First-principles data

Compound; Symmetry; Case; Theory; Result
W3MoO12; #75; +2% uniaxial strain parallel to [001]; SevenNet-0 (machine-learned potential); "strain energy Es 2.689 meV per atom; stress along the uniaxial loading direction (positive for tension) 2.767 GPa"
Cu3VO4; #121; +3% uniaxial strain parallel to [100]; DFT-PBE; "cell length c 8.967 Å; density ρ 5.324 g/cc; average nearest-neighbor distance ⟨dNN⟩ 1.876 Å; smallest first-neighbour distance of vanadium 1.778 Å; maximum distance from V to its first-shell neighbors 1.778 Å; average lateral strain -1.512 %"
ZrTiGe2; #38; -2% (001) biaxial strain; PET-MAD-S 1.6 (machine-learned potential); "strain energy Es 11.57 meV per atom; direction-averaged in-plane stress σip (positive for tension) -5.584 GPa"
SnGeO4; Pmn21; -; DFT-PBE; reciprocal of the direction-averaged inverse hole effective mass 1.499 m_0
K2AgLuCl6; #225; -; DFT-PBE; mean atomic volume 29.9 Å3/atom
clausthalite (PbSe); -; under uniaxial strain of -3% in the [111] direction, other dimensions fixed; DFT-PBE; "strain energy Es 6.104 meV per atom; stress along the uniaxial loading direction (positive for tension) -2.167 GPa"
GeSi3O8; Cmmm; +0.8% biaxial strain in the (001) plane; TPSS; average electron effective mass 0.40 m_0
BaSrZr2O6; #187; -; SevenNet-0 (machine-learned potential); mean atomic volume 17.1 Å3/atom
Fe2Pt3Ni3; #65; +1.5% uniaxial strain parallel to [010]; DFT-PBE; mean atomic volume 13.2 Å3/atom
GaBN2; P-4m2; -; PET-OMAD-S (machine-learned potential); ΔHf -0.67 eV per atom
YRh2Si2; I4/mmm; -; PET-MAD-S 1.6 (machine-learned potential); minimum optical phonon frequency ω_min at the Γ point (imaginary modes negative) 143.2 1/cm
In3NPAs; P3m1; -; PET-MAD-S 1.6 (machine-learned potential); minimum optical phonon frequency ω_min at the Γ point (imaginary modes negative) 42.06 1/cm